* Li2 Nb1 O6 Ta1 (space group R-3, rhombohedral), -0.5% uniaxial strain along [11-20]: revPBE (remark: doubtful: the result may have an error that comes from the set-up or the analysis) average electron effective mass 0.61 m₀